First-principles data

formula; symmetry; system; functional; remark; distance from the Ba atom to its nearest neighbour, Te (charge +1) [Å]; displacement of the Ba atom from the lattice site (charge +1) [Å]; distance from the Ba atom to its nearest neighbour, Te (charge 0) [Å]; displacement of the Ba atom from the lattice site (charge 0) [Å]
Mg3CdTe4; P-43m; Ba on Mg's site, an ordered alloy; DD-RSH-CAM; this charge state isn't settled; 3.27; 0.51; 3.26; 0.07